We ran r2SCAN on CsZn4P2As (space group P4/mmm) and found that its atomic volume is 22.1 Å3/atom.
We ran PBEsol on B2NP (space group No. 122) and found that its hole effective mass m_h* harmonically averaged over directions is 0.777 m_e, its shear modulus (VRH average) is 225.2 GPa, its polycrystalline Young's modulus (Hill) is 516.2 GPa, its C11 is 494.3 GPa and its C12 is 117.1 GPa.
We ran SevenNet-l3i5 (machine-learned potential) on Sr3CaCl4Br4 (space group No. 8) and found that its formation energy from the elements is -2.35 eV/atom.
When CsSbCl6 (space group No. 148) is calculated with PBEsol+D3(BJ), the formation energy from the elements is -1.25 eV/atom.
When Zn2InAl3O8 (space group No. 166) is calculated with G0W0+BSE, the n(589 nm) with excitonic effects is 1.826.
When HfTa2VC3 (space group R3m) is calculated with SevenNet-0 (machine-learned potential), the atomic volume is 12.5 Å3/atom.
When Co2Pt8ZnCd (space group I4/mmm) (at 10 GPa) is calculated with rev-vdW-DF2, the net spin moment is 0.43 Bohr magnetons per atom.
When SrZn2Ga3 (space group No. 191) is calculated with PET-OMat-S (machine-learned potential), the bulk modulus B is 47 GPa.
When Mg5HgS2Te4 (space group No. 156) is calculated with PBEsol, the hole effective mass m_h* harmonically averaged over directions is 0.251 m_e.
We ran r2SCAN on Co2PtNi (space group I4/mmm) (remark: without LO-TO splitting) and found that its top zone-centre optical mode is 263 cm^-1.
When Zr3Co4Ge4 (space group No. 71) (biaxially strained by -0.8% in the (001) plane) is calculated with r2SCAN, the distance from germanium to the furthest atom in its first coordination sphere is 2.853 Å and the perpendicular strain ε_⊥ along the (001) normal is 0.495 %.
We ran BEEF-vdW on ZrAgCu (space group No. 107) and found that its atomic volume is 17.8 Å3/atom.